compound & system & method & Ca effective coordination number & average bond length of Ca [Å] & Zr effective coordination number & average bond length of Zr [Å] & O effective coordination number & average bond length of O [Å] \\
\hline
monoclinic ZrO$_2$, space group P21/c, doped with calcium (3.12% of cation sites) and containing 1.56% compensating oxygen vacancies & lattice-matched to the polar phase's (001) plane under +2% biaxial strain, own minimum-energy orientation, cation disorder from a single Zr$_{31}$CaO$_{63}$ SQS & r2SCAN+rVV10 & 5.9 & 2.272 & 6.6 & 2.137 & 3.4 & 2.142 \\